Simulation summary

Within r2SCAN meta-GGA, a Ga atom (bonded to 4 O; 2.41 Å from the defect) at interstitial H (charge -1; as a hydroxyl; nearest metals Ga at 2.4 Å, Zn at 2.4 Å, In at 2.7 Å, Ga at 3.0 Å and Ga at 3.0 Å) in amorphous oxide with a metal composition of In:Ga:Zn = 1:3:2 (remark: not checked against measurements; a learned potential made the glass; metals trap two of the electrons, and in HSE06 such forms are almost never as stable as charge +1; without the cell's charged background, about 0.2 eV higher per unit of positive charge; with the core hole its sign may differ) is found to have a ΔEB(Ga 1s, initial state) with respect to the pristine-film Ga average of 0.32 eV and a Ga 1s binding energy shift in the initial-state approximation, relative to the same atom without the defect of 0.12 eV.

Within r2SCAN+rVV10, the reaction O-Ti(OiPr)3* → O-TiH(OiPr)2* + Me2C=O (β-hydride elimination; following O-H* + Ti(OiPr)4 → O-Ti(OiPr)3* + iPrOH; the grafted Ti is bonded to one O and one OH of the surface) on hydroxylated anatase TiO2(001) surface with a terminal OH density of 4.7 nm⁻² (surface supercell of 1.28 nm²) is found to have a d(Ti-H) of the new bond, product of 1.70 Å.

Within HSE06 hybrid DFT, diffusion of interstitial Cl in disilicon dinitride oxide in Cmc2_1 (path: the lowest for long-range travel along one line, charge +1) (remark: not checked against measurements) is found to have a lowest principal value of the migration dipole tensor, P_saddle − ⟨P_ground⟩ with the ground state averaged over its orientations (positive when it dilates the lattice) of -5.8 eV, a second-largest eigenvalue of the migration dipole tensor P_sad − ⟨Pgs⟩, ground state averaged over its orientations, positive sign for dilation of 0.3 eV and a maximum eigenvalue of the elastic dipole difference P_saddle − ⟨Pgs⟩, with ⟨ ⟩ the average over orientations (positive = expansive) of 3.6 eV.

Within RPBE, tungsten monocarbide in P-6m2 (WC structure, sheared on the (11-22) plane in the [11-2-3] direction, all other stresses zero) is found to have a shear component of the Cauchy stress at an imposed shear strain of 1.4% of 4.20 GPa, a shear component of the Cauchy stress at an imposed shear strain of 3.5% of 10.3 GPa, a shear component of the Cauchy stress at an imposed shear strain of 7% of 19.9 GPa, a shear component of the Cauchy stress at an imposed shear strain of 10.5% of 28.7 GPa, a shear component of the Cauchy stress at an imposed shear strain of 14% of 36.4 GPa and a shear component of the Cauchy stress at an imposed shear strain of 17.5% of 43.1 GPa.

Within PBE0-D3(BJ) on a saddle from the learned potential OrbMol-v2, the gas-phase protolysis IrClF5 + HCl → IrCl2F4 + HF (remark: not checked against measurements; DFT didn't confirm this saddle; strong spin-orbit coupling is left out) is found to have a transition-state electronic energy relative to the separated reactants (quartet path, step 1 of 2) of 19.7 kJ/mol.

Within DD-PBE0 on HSE06 geometries, Ir on Hf's site in monoclinic HfO2 in P21/c (charge +2, spin 3/2, about C1 symmetry, nucleus: O with 1 Ir at 1.95 Å and 3 Hf at 2.28 to 2.57 Å, 1.95 Å from the atom with the most spin) (remark: the ground state is unsure) is found to have a ¹⁷O isotropic hyperfine coupling constant of -6.28 MHz, an electron–nuclear dipolar coupling constant T for ¹⁷O (A∥ = A_iso + 2T) of 6.52 MHz, a ¹⁷O quadrupolar coupling constant CQ of -4.59 MHz and a spin density integrated over the atom's Voronoi cell of 0.223 electrons.

polar o-HfO2 co-doped on the cation sublattice with Ba (6.25%) and Nb (12.5%) (zero stress, single Hf26Nb4Ba2O64 SQS, homogeneous polarization switching via Pbcm, O ions crossing the cation planes) was studied in r2SCAN meta-GGA (remark: not checked against measurements), where its ferroelectric switching barrier equals 102.2 meV per formula unit, its E_reversed − E_initial (dopants fixed in place) equals 1.9 meV per formula unit and its half of the polarisation reversal 2P_s along the c-axis equals 66.9 μC/cm².

Within r2SCAN+rVV10, Pca2₁ HfO2 with 3.12% Y on cation sites and 1.56% H on anion sites (zero stress, single Hf31YO63H SQS, homogeneous polarization switching via Pbcm, O ions crossing the cation planes) (remark: not checked against measurements) is found to have a ferroelectric switching barrier of 163.7 meV per formula unit, an E_reversed − E_initial (dopants fixed in place) of -0.1 meV per formula unit and a half of the polarisation reversal 2P_s along the c-axis of 67.4 μC/cm².

the Si-terminated HfSi(210) slab (bulk axes b < c < a) with adsorbed cyclic C(CH3)(SiH2)CHCHCHCH was studied in rev-vdW-DF2, where its sum of net atomic Bader charges over the adsorbate equals -1.44 e, its ΔΦ (after minus before adsorption) at one adsorbate per 1.07 nm² equals -0.29 eV and its maximum harmonic vibrational wavenumber of the adsorbate equals 3093 1/cm.

An ordered monolayer of the amine C4H11N (R-NH2 → RNH2*, R = butyl) on bare Nb(110) was studied in r2SCAN+rVV10 on rev-vdW-DF2 geometries (remark: not checked against measurements; a small difference, which magnifies errors), where its reaction energy ΔEr per molecule inserted into the monolayer (from 3.72 to 4.34 molecules/nm², negative if downhill) equals -1.1 eV and its reaction energy ΔEr per molecule inserted into the monolayer (from 4.34 to 5.21 molecules/nm², negative if downhill) equals -0.5 eV.

Within PBEsol on HSE06 geometries, Mn on Ga's site next to S on N's site in wurtzite GaN in P63mc (charge 0, spin 5/2, about Cs symmetry, nucleus: Ga with 4 N at 1.91 to 1.96 Å, 3.02 Å from the atom with the most spin, mean of 2 alike) is found to have a CQ(⁶⁹Ga) of -7.70 MHz and a spin density integrated over the atom's Voronoi cell of 0.014 electrons.

The band of the rock of CH3 bonded to N (mixed with the antisymmetric deformation of CH3 bonded to N; the highest in wavenumber of 3 such; 3 modes per cell) at the reacting site after the step Mg-O-H* + Hf(NMe2)4 → Mg-O-Hf(NMe2)3* + HNMe2 (earlier: MgCp2 binds at O-H and loses Cp as CpH, then H2O replaces the grafted group's Cp with OH, releasing CpH) on α-cristobalite SiO2(101) surface with 4.9 single silanol groups per nm² (simulation cell of 1.6 nm²) was studied in r2SCAN+rVV10 (remark: such values missed their lab check in r2SCAN+rVV10; the product may have lower forms), where its intensity-weighted mean harmonic frequency equals 1275 1/cm.

Within harmonic transition-state theory on RPBE//rev-vdW-DF2, the reaction Al(Me-amd)(C2H5)* → Al(C2H5)* + Me-amd* on Al/Cu-terminated η2-CuAl(001) (axes b < c < a) (Me-amd: N,N'-dimethylacetamidinate) is found to have a 200 °C forward rate constant, log10(k/s⁻¹) of 5.1, a 300 °C forward rate constant, log10(k/s⁻¹) of 6.7, a 400 °C forward rate constant, log10(k/s⁻¹) of 7.7 and a log10 of the reverse rate constant in s⁻¹ at 300 °C, per site at unit coverages of 4.8.

Cd on In's site next to a vacancy of P in zinc-blende InP in F-43m (charge 0, atom: P with 1 Cd at 2.49 Å and 3 In at 2.54 to 2.55 Å, 2.5 Å from the defect) was studied in r2SCAN ΔSCF (remark: such values missed their lab check, which had only other elements; one k-point can split like atoms by about 0.3 eV), where its P 2p core-level shift (CLS) referenced to the ideal bulk crystal equals -0.22 eV, its initial-state contribution to the P 2p core-level shift relative to the perfect crystal equals -0.23 eV and its screening contribution to the P 2p binding-energy shift with respect to the pristine crystal equals 0.01 eV.

an O vacancy near the interface of monoclinic HfO2 with its (001) face on amorphous SiO2 (0.5 Å into the monoclinic HfO2 from interface 2, total charge 0, reaction: the O vacancy + H2 → 2 H on its cations) was studied in RPBE (remark: one path at one site in one model; the start is hardly a minimum; not checked against measurements), where its ETS − EIS equals 0.00 eV and its total-energy change from initial to final state equals -2.23 eV.

Within r2SCAN meta-GGA, Cu solute at the Σ5(310)[001] STGB in bcc Ta (Γ = 1/1.04 atoms/nm²) (remark: this method missed its lab check) is found to have a minimum segregation energy over all sites, relative to a substitutional site in bulk Ta (negative if bound) of -0.81 eV.